GGA-PBEsol gives atomic oxygen adsorbed on the (111) surface of nickel [Fm-3m, #225] (surface: unreconstructed (557), step type: A, terrace width: 12.0 Å, step length per O: 7.3 Å, site: fcc hollow at step, coordination: 1 Ni (terrace) + 2 Ni (step foot)) an O magnetic moment of 0.1 μ_B.